First-principles data

Sc-Zn-In compound Sc₃Zn₂In in P4/mmm by PET-OMat-S (machine-learned potential) => formation energy -0.41 eV atom⁻¹
Mg-Co-Al compound Mg₂CoAl in P6₃/mmc, fixed Mg₂PtAl cell by PBEsol => K_0 58 GPa
CoNiCl6 in P-31m, +3% uniaxial strain along [0001] by LDA => spin polarization around the Fermi energy 86.62 %, largest on-site spin moment 0.739 μ_B
Cd₃Be₂STe₄ in Cm by PBEsol => atomic volume 26.8 Å^3/atom